Computed values

- bare Cu(111), bis(ethylcyclopentadienyl)ruthenium adsorbed on a full inhibitor layer of thiophene (bound by thiophene → C4H3S* + ½ H2; 4.7 per nm²), less one molecule per cell,, 1.48 nm² cell: transition-state theory on optB88-vdW//r2SCAN+rVV10 (remark: not checked against measurements; with estimated vibrations) Arrhenius activation energy for molecular desorption (250 °C) 1.00 eV, log10 of the molecular desorption rate constant in s⁻¹ at 150 °C 6.3, log10 of the molecular desorption rate constant in s⁻¹ at 250 °C 8.6, log10 of the molecular desorption rate constant in s⁻¹ at 350 °C 10.1
- clean W(110), bis(ethylbenzene)molybdenum adsorbed on a full inhibitor layer of aniline (bound by aniline → C6H6N* + ½ H2; 2.7 per nm²), slab cell with a surface area of 1.48 nm²: transition-state theory on rev-vdW-DF2//r2SCAN+rVV10 (remark: not checked against measurements; a structure isn't fully relaxed; with estimated vibrations) Arrhenius activation energy for molecular desorption (250 °C) 0.74 eV, log10 of the molecular desorption rate constant in s⁻¹ at 150 °C 9.7, log10 of the molecular desorption rate constant in s⁻¹ at 250 °C 11.4, log10 of the molecular desorption rate constant in s⁻¹ at 350 °C 12.5
- Si(100)-(2×1), with one NH2 and one H on each dimer, and every NH2 on the same side of the row, bis(ethylcyclopentadienyl)ruthenium adsorbed on a full inhibitor layer of butanethiol (bound by BuSH + NH2* → C4H9S* + NH3; 3.4 per nm²), 1.18 nm² cell: transition-state theory on optB88-vdW//r2SCAN+rVV10 (remark: not checked against measurements; with estimated vibrations) Arrhenius activation energy for molecular desorption (250 °C) 0.78 eV, log10 of the molecular desorption rate constant in s⁻¹ at 150 °C 8.9, log10 of the molecular desorption rate constant in s⁻¹ at 250 °C 10.7, log10 of the molecular desorption rate constant in s⁻¹ at 350 °C 11.9
- amorphous SiO₂ surface with an OH density of 4.1 nm⁻², bis(1-dimethylamino-2-propoxo)copper adsorbed, slab cell with a surface area of 1.45 nm²: transition-state theory on rev-vdW-DF2//r2SCAN+rVV10 (remark: not checked against measurements; one patch of a glass that a learned potential made; the slab has a lower form) Arrhenius activation energy for molecular desorption (250 °C) 1.88 eV, log10 of the molecular desorption rate constant in s⁻¹ at 150 °C -2.4, log10 of the molecular desorption rate constant in s⁻¹ at 250 °C 1.9, log10 of the molecular desorption rate constant in s⁻¹ at 350 °C 4.8, log10 of the molecular desorption rate constant in s⁻¹ at 450 °C 6.9